First-principles data

MgGa₂SnN₄ in Pmm2, #25 | HISS | softest optical mode frequency at q = 0 (negative if unstable) 143.4 cm⁻¹
La₂AgAu in Amm2, #38 | revTPSS | electronic density of states near the Fermi level (within about 0.2 eV) 0.896 states/eV per atom | mean magnitude of the group velocity on the Fermi surface 3.131 10⁵ m/s
NiSe₂ in P3̄m1, #164, +2.4% (0001) biaxial strain, out-of-plane dimension fixed | LDA | computed band gap 0.00 eV
Sr2Zn4AlInSi2 in C2 | r²SCAN+SOC | ΔEf -0.35 eV per atom
KNbS₃ in R3̄, #148 | PBEsol | CBM effective mass 2.13 m0
ICl₃ in P1̄, #2, under an applied pressure of 2 GPa | rVV10 | softest optical mode frequency at q = 0 (negative if unstable) 56.50 cm⁻¹
Zr₄AlSiN₂ in P6̄m2, #187 | PBEsol | bulk modulus B 162 GPa
AlIn₃GeO₈ in Cm, #8 | HSE06 | computed smallest direct gap 3.175 eV